First-principles data

We ran r2SCAN meta-GGA on CuTlTe2 (I-42d) (on the lattice of CuInTe2) and found that its calculated energy gap is 0.00 eV. In the lab, unstrained CuTlTe2 (phase not stated) shows a band gap of 0.9 eV. We ran DD-r2SCANH on wurtzite boron monoarsenide (+1% biaxial strain parallel to (10-10), zero out-of-plane strain) and found that its calculated energy gap is 1.73 eV. When unstrained BAs (zincblende, F-43m) is measured, the band gap is 1.82 eV. We ran PBEsol+DMFT on MoAl4 (I4/m) and found that its calculated energy gap is 0.00 eV. When BiSbTe<sub>2</sub>Cl<sub>2</sub> (Pm, #6) is calculated with optB88-vdW, the calculated energy gap is 0.92 eV. We ran SCAN on CdO (F-43m) (at 3 GPa) and found that its calculated energy gap is 0.00 eV. Experimentally, CdO (Fm-3m) has an optical gap of 2.3 eV (undoped). When ScTiP<sub>2</sub> (I4<sub>1</sub>/amd, #141) (same cell size and shape as ScHfP<sub>2</sub>) is calculated with MVS, the calculated energy gap is 0.00 eV. When K2AgSb (Cmcm) is calculated with Hartree-Fock, the calculated energy gap is 5.91 eV. When Zr2GaP (Cmcm) is calculated with r2SCAN meta-GGA, the calculated energy gap is 0.00 eV. We ran DFT (PBEsol) on O3-LiMoO<sub>2</sub> (at a pressure of 6 GPa) and found that its calculated energy gap is 0.00 eV. When Ag<sub>2</sub>CuAl<sub>3</sub> (Cmmm, #65) (same cell size and shape as Ru<sub>2</sub>CuAl<sub>3</sub>) is calculated with HSE12s, the calculated energy gap is 0.00 eV. When Sn<sub>3</sub>GeSe<sub>4</sub> (Pm, #6) is calculated with DD-r2SCANH, the calculated energy gap is 1.02 eV. We ran TM on Fe<sub>3</sub>GaSi<sub>2</sub> (P6/mmm, #191) (-0.8% biaxial strain parallel to (0001)) and found that its calculated energy gap is 0.00 eV. When Y<sub>3</sub>PSe<sub>2</sub> (P-3m1, #164) is calculated with DFT-LDA, the calculated energy gap is 0.00 eV. We ran HSE06 hybrid DFT on ZrNb<sub>3</sub>N<sub>4</sub> (Pm-3m, #221) and found that its calculated energy gap is 0.00 eV. We ran DD-PBE0 on K<sub>2</sub>PbGeBr<sub>6</sub> (R3, #146) (at a pressure of 3 GPa) and found that its calculated energy gap is 2.95 eV. We ran HSE12 on Pt2PdAu3 (P-3m1) and found that its calculated energy gap is 0.00 eV. When Bi<sub>2</sub>In<sub>2</sub>SO<sub>5</sub> (P1, #1) is calculated with evGW0@r2SCAN, the calculated energy gap is 2.40 eV. When Mg<sub>3</sub>Si<sub>2</sub> (P4/mbm, #127) is calculated with DFT (PBEsol), the calculated energy gap is 0.00 eV. We ran HSE06 hybrid DFT on NbW2 (C2/m) and found that its calculated energy gap is 0.00 eV. When C11b Ti<sub>2</sub>Pd (-1.5% biaxial strain parallel to (100)) is calculated with HSE06 hybrid DFT, the calculated energy gap is 0.00 eV. We ran DFT (PBEsol) on Mg<sub>2</sub>ZrTi<sub>3</sub>O<sub>10</sub> (Cm, #8) and found that its calculated energy gap is 3.00 eV. When GaAl6BN8 (F-43m) (at 1.5 GPa) is calculated with TASK, the calculated energy gap is 4.52 eV. We ran HSE06+D3(BJ) on 3R-moly disulfide (R3m, #160) and found that its calculated energy gap is 1.26 eV. We ran GW (G0W0@PBE) on cubic barium difluoride (-3% biaxial strain parallel to (001)) and found that its calculated energy gap is 9.72 eV. Experimentally, unstrained BaF2 (Fm-3m) has a band gap of 10.5 eV.